Ru impurity at the bcc-Mo Σ13(431)[-111] STGB, substituting for Mo 2.9 Å from the boundary plane, one solute atom per 1.01 nm² by DFT (r2SCAN) (remark: this method missed its lab check) -> segregation energy relative to a substitutional site in bulk Mo (negative = favorable segregation) -0.20 eV
WO2 + Cl⁺ dissociation channel of isolated WO2Cl⁺ by ωB97M-V//ωB97X-D3(BJ) (remark: not checked against measurements; spin-contaminated) -> 0 K dissociation energy 8.25 eV